| formula | space group | case | theory | remark | result |
|---|---|---|---|---|---|
| N2H4* dissociation to 2 NH2* on Mo(110) pre-covered with 6.2 I atoms/nm² | - | 1.12 nm² surface supercell | harmonic transition-state theory on optB88-vdW//rev-vdW-DF2 | the same calculation in rev-vdW-DF2 missed its lab check on clean surfaces' barriers; any barrier to entering the layer is left out; only an estimate, as no saddle converged | log10 of the reactive sticking probability at 300 °C, assuming no blocking by the layer -0.1 |
| gaseous Sn(OEt)4 | - | name: tetraethoxotin | G0W0@ωB97X-D3(BJ)//ωB97X-D3(BJ) | not checked against measurements | electron binding energy of occupied level 8, numbered downward from the highest with degenerate levels taken together 14.4 eV; electron binding energy of occupied level 9, numbered downward from the highest with degenerate levels taken together 14.6 eV; electron binding energy of occupied level 10, numbered downward from the highest with degenerate levels taken together 15.3 eV; electron binding energy of occupied level 11, numbered downward from the highest with degenerate levels taken together 15.5 eV; electron binding energy of occupied level 12, numbered downward from the highest with degenerate levels taken together 16.1 eV; electron binding energy of occupied level 13, numbered downward from the highest with degenerate levels taken together 16.4 eV |
| amorphous InGaZnO_x (In/Ga/Zn molar ratio 1/2/1) | - | O atom (bonded to 3 Ga; 3.35 Å from the defect) at interstitial H (charge -1; as H on metal; nearest metals Zn at 1.6 Å, Ga at 1.8 Å, Ga at 2.6 Å, Ga at 3.2 Å and In at 3.2 Å) | HSE06 on r2SCAN geometries | such values missed their lab check; a learned potential made the glass; usually not the lowest form at this charge; includes a lasting rearrangement of the glass | electric quadrupole coupling constant C_Q of the O-17 nucleus 4.85 MHz |
| α-Al2O3 | No. 167 | technetium on the aluminum site, net magnetization 1 μB (q = +3), 2 μB (q = +2) | HSE06 | such barriers missed their lab check, and real ones can be far lower | classical hole-capture energy barrier from the crossing of the configuration-coordinate curves, initial charge +2 0.14 eV; Marcus hole-capture barrier, q = +2 0.13 eV |
| Al3Sc | No. 221 | osmium on the scandium site | RPBE on r2SCAN geometries | not checked against measurements | defect formation energy of dissolved Os, chemical potentials fixed by bulk Os and bulk Sc 2.14 eV |
| an adatom of Zr on free-standing monolayer ZrNCl (β) | - | - | HSE06 | depends on the cell's size; the same atoms are lower as another defect; such values missed their lab check | trap level Et − Ev (+2/+1) 1.86 eV; trap depth Ec − Et (+2/+1) 1.03 eV; absolute (+2/+1) transition level (vacuum level = 0) -5.57 eV |
| reaction Ir(cod)Cp(g) + 67/2 H2O2(g) → Ir(s) + 12 CO2(g) + CO(g) + 42 H2O(g) | - | cod: 1,5-cyclooctadiene | RPBE//rev-vdW-DF2 | this method missed its lab check, putting depositions too far uphill | electronic reaction energy ΔEr -106.21 eV; reaction Gibbs energy at 200 °C with all gaseous species at partial pressures of 1 bar -120.55 eV; reaction Gibbs energy at 300 °C with all gaseous species at partial pressures of 1 bar -123.38 eV; reaction Gibbs energy at 400 °C with all gaseous species at partial pressures of 1 bar -126.13 eV |
| the reaction SiI3OC(CH3)(CHC(CH3)(O))* → acac* + SiI3* on Co/Si-terminated CoSi2(110) | - | acac: acetylacetonate | optB88-vdW//rev-vdW-DF2 | the same calculation in rev-vdW-DF2 missed its lab check; a lower, chelated state may have been missed; a lower path, on which other bonds change too, may exist | ETS − EIS, with the adsorbed reactant as initial state 0.53 eV |
| cubic Y2O3 | No. 206 | titanium on the yttrium site, charge 0, spin 1/2, on the Y site with 6 O at a mean 2.28 Å, about S6 symmetry, nucleus: Ti with 6 O at 2.14 to 2.16 Å, part of the defect and with the most spin | DD-PBE0 on HSE06 geometries | transition-metal guests' couplings missed their lab check; the orbital term is left out, and may be large | A_dip(⁴⁷Ti) (A∥ = A_iso + 2A_dip) -16.6 MHz |
| N adatom on Ru(0001) precovered with 1.3 hexafluoroacetylacetonate per nm² | - | 1.59 nm² cell, hfac: hexafluoroacetylacetonate | optB88-vdW//rev-vdW-DF2 | the same calculation in rev-vdW-DF2 missed its lab check on clean surfaces | formation energy with NH3(g) and H2(g) as reference states -0.43 eV |
| fluorinated ZnO(10-10) (wurtzite) with F at 11.9 per nm² | - | C atom (bonded to 2 O and C) of intact adsorbed acetic acid, at a coverage of 0.75/nm² | PBEsol ΔSCF on r2SCAN+rVV10 geometries | its lab check passed, but had no case like this; the surface is metastable, as it has a lower form; less sure, as electrons probably drifted into a level that the hole pulls down | binding energy Eb of the carbon 1s level with respect to the vacuum level of the surface without adsorbates (calibrated to one measured line) 295.20 eV |
| an O vacancy in amorphous Ga-Sn-Zn oxide (Ga:Sn:Zn = 1:2:4) | - | mean over sites | r2SCAN | a learned potential made the glass; probably too shallow; leaves out levels buried in the valence band, so may be too shallow; some of its traps are shallow in r2SCAN, and may ionise in a larger cell | occupied KS defect level relative to the CBM, charge state 0 -0.70 eV |
| sublimation 1/2 Zn2(C9H20N3)2(hmds)2(s) → ZnC15H38N4Si2(g) (C9H20N3 has SMILES CCN(CC)C(=[N-])N(CC)CC) | - | P-1 phase, molecular solid, 2 formula units in each primitive cell | r2SCAN-D4//rev-vdW-DF2 | the same calculation in rev-vdW-DF2 missed its lab check on differences between like compounds | static-lattice sublimation energy 180.0 kJ/mol; Δ_subH at 298 K (approximated by static Δ_subE − 2RT) 175.0 kJ/mol |
| m-ZrO2 | - | molybdenum on the zirconium site, charge +1, spin 1/2, about C1 symmetry, nucleus: Zr with 7 O at 2.05 to 2.27 Å, 3.43 Å from the atom with the most spin | DD-PBE0 on HSE06 geometries | - | net unpaired spin inside the atomic Voronoi polyhedron 0.006 electrons |
| monoclinic HfO2 | P21/c | Mg on Hf's site next to Nb on Hf's site, charge -2, spin 1/2, about C1 symmetry, nucleus: Nb with 7 O at 1.92 to 2.31 Å, part of the defect and with the most spin | r2SCAN on HSE06 geometries | transition-metal guests' couplings missed their lab check; the orbital term is left out, and may be large; in a test radical the isotropic part was over 25% off the all-electron value | axial part (A∥ − A_iso)/2 of the niobium-93 hyperfine tensor 102 MHz |
| the aqueous cleavage of the Si-Si bond of SiF3-SiH2PH2 (a cluster model of phosphorus-doped silicon) by HF | - | 3 further explicit waters, etchant at 1 mol/L, an alternative to the lowest path found, associative path | LC-ωPBE-D3(BJ)/SMD//B3LYP-D4 | this method missed its lab check | Gibbs free energy of activation ΔG‡ at 25 °C for the greatest climb from the reactants or any previously reached minimum 121.3 kJ/mol |
| an O vacancy in amorphous In-Ga-Zn oxide (In:Ga:Zn = 1:4:1) | - | mean over sites | r2SCAN | a learned potential made the glass; not checked against measurements | lowest single-hop barrier, charge +2, vacancy moving 0.65 eV |
| gaseous NiS | - | name: nickel monosulfide | binary-encounter-Bethe (BEB) theory on G0W0 levels//ωB97X-D3(BJ) | not checked against measurements | electron-impact total ionization cross section (TICS) at 70 eV 7.94 Å²; electron-impact total ionization cross section (TICS) at 100 eV 7.95 Å²; electron-impact total ionization cross section (TICS) at 200 eV 6.87 Å²; electron-impact total ionization cross section (TICS) at 500 eV 4.50 Å²; electron-impact total ionization cross section (TICS) at 1000 eV 2.88 Å² |
| amorphous InGaZnO_x (In/Ga/Zn molar ratio 1/1/2) | - | H atom (of a hydroxyl; nearest O at 1.016 and 1.56 Å; its O has Zn at 2.08 Å (which has 5 O), In at 2.10 Å (5 O), Zn at 2.22 Å (4 O)) at interstitial H (charge -1; as a hydroxyl; nearest metals Zn at 2.2 Å, In at 2.4 Å, Zn at 2.4 Å, Zn at 2.7 Å and Zn at 3.0 Å) | LAK on r2SCAN geometries | such values missed their lab check, which had only other elements; a learned potential made the glass; it may ionize in a larger cell; metals trap two of the electrons, and in HSE06 such forms are almost never as stable as charge +1 | ²H quadrupole coupling C_Q (eQV_zz/h) 0.156 MHz; electric field gradient asymmetry parameter 0.20 |
| yttrium-doped HfO2, antipolar orthorhombic phase (Pbca), 6.25% of cation sites doped, 1.56% of oxygen sites vacant as compensation | - | in-plane cell vectors of the polar phase's (001) plane scaled by 0% biaxial strain, own orientation of lowest energy, one special quasi-random Hf30Y2O63 cell | r2SCAN+rVV10 | - | mean net Bader charge of Y 2.25 e; mean net Bader charge of Hf 2.73 e; mean net Bader charge of O -1.37 e |
| Cl-terminated Ge(100)-(2×1) (one Cl on each dimer atom) after adsorption of 18.8 O per nm² | - | removal of one surface atom as GeO(g), surface unit cell of 1.28 nm² | rev-vdW-DF2//r2SCAN+rVV10 | not checked against measurements; a rebuilt layer, which a real surface needn't reach; an upper bound | energy of removal at the most favourable site found, using surface ligands where any are needed 2.12 eV |
| 3C-GaP | - | molybdenum at an interstitial site, in the lowest-energy configuration along its migration path | r2SCAN | not checked against measurements | one third of the trace of the isotropic elastic dipole tensor, Tr(P)/3, in the 0 charge state (positive if the defect expands the lattice) 3.9 eV |
| 2H-AlN | - | magnesium–zirconium complex (Mg_{Al}–Zr_{Al}), net charge 0 e | r2SCAN | such values missed their lab check, which had only other elements | initial-state Al 2p core-level binding-energy shift relative to the perfect crystal, averaged over 2 atoms 2.7 Å from the defect center -0.07 eV; initial-state Al 2p BE shift vs. pristine bulk (one atom, 3.4 Å from defect center) -0.23 eV; initial-state Al 2p BE shift vs. pristine bulk (one atom, 3.7 Å from defect center) 0.10 eV; initial-state Al 2p core-level binding-energy shift relative to the perfect crystal, averaged over 2 atoms 4.1 Å from the defect center -0.29 eV; initial-state Al 2p core-level binding-energy shift relative to the perfect crystal, averaged over 2 atoms 4.3 Å from the defect center -0.23 eV |
| bond-breaking step O3* → O2* + oxygen adatom on rhodium (111) with a preadsorbed CO density of 9.9 nm⁻² | - | 1.01 nm² surface supercell | RPBE//rev-vdW-DF2 | it may split as it lands | ETS − EIS, with the adsorbed reactant as initial state 0.01 eV |